Hg7S2Se2Te3 [R3m, rhombohedral]
functional: Stillinger-Weber (force field)
elastic stiffness constant C44: 15.68 GPa
Poisson's ratio (Hill): 0.351
polycrystalline longitudinal sound velocity: 2.963 km s⁻¹
transverse elastic wave velocity in the polycrystal: 1.420 km s⁻¹
elastic-constant Debye temperature TD: 154.0 K